First-principles data

r²SCAN+rVV10 predicts that tetragonal Ta7Mo2Sn (space group P4/nmm, No. 129) has a total magnetic moment per atom of 0.00 μB/atom. r2SCAN gives monoclinic LiGaCl4 (lithium tetrachlorogallate) (space group P21/c, No. 14) a total magnetic moment per atom of 0.00 μB/atom. r2SCAN predicts that ThTe (space group Pm-3m) has a total magnetic moment per atom of 0.00 μB/atom. r2SCAN predicts that orthorhombic MoCoP (space group Pnma, No. 62) (remark: the magnetic order is undecided) has a total magnetic moment per atom of 0.05 μB/atom. r2SCAN gives hexagonal Ca3GaN3 (space group P63/m, No. 176) a total magnetic moment per atom of 0.00 μB/atom. r2SCAN gives rhombohedral Cs2Pd3Hg4Tl (space group R-3m, No. 166) a total magnetic moment per atom of 0.00 μB/atom. r2SCAN gives rhombohedral YNpMg2Ni8 (space group R3m, No. 160) a total magnetic moment per atom of 0.20 μB/atom. r2SCAN predicts that W2Os2Ir (space group Cmcm) has a total magnetic moment per atom of 0.00 μB/atom. r2SCAN predicts that NaLaTi2O6 (space group P21/m) has a total magnetic moment per atom of 0.00 μB/atom. r²SCAN+rVV10 predicts that tetragonal CsPt2As2 (space group I4/mmm, No. 139) has a total magnetic moment per atom of 0.00 μB/atom. r2SCAN predicts that orthorhombic NaBaH3 (space group Pnma, No. 62) has a total magnetic moment per atom of 0.00 μB/atom. PBEsol predicts that hexagonal Pt3Cu2Ga (space group P63/mcm, No. 193) has a total magnetic moment per atom of 0.00 μB/atom. r2SCAN gives rhombohedral Sc2Hf9N12 (space group R-3m, No. 166) a total magnetic moment per atom of 0.00 μB/atom. r2SCAN predicts that Ru5Ir3B4 (space group R3m) has a total magnetic moment per atom of 0.00 μB/atom. r²SCAN+rVV10 predicts that rhombohedral La2TeBr2 (space group R-3m, No. 166) has a total magnetic moment per atom of 0.00 μB/atom. HSE06+D3 predicts that rhombohedral HfCl2 (hafnium(II) chloride) (space group R-3m, No. 166) has a total magnetic moment per atom of 0.00 μB/atom.